DFT results

* bare, unpassivated (-111) surface of the monoclinic polymorph of ZrO2, surface Zr atom (bonded to 6 O, and to F of the adsorbate; 0.9 Å below the adsorbate-free surface's top heavy atom; one of 3 alike) beside reacted SF4 (split into F3S (on O and Zr) and F (on Zr)), coverage 0.75 per nm²: r2SCAN+rVV10 (remark: other products may be lower) shortest Zr–O bond length 2.00 Å, maximum bond distance r_max(Zr–O) 2.55 Å, zirconium–fluorine bond distance to the adsorbate 2.29 Å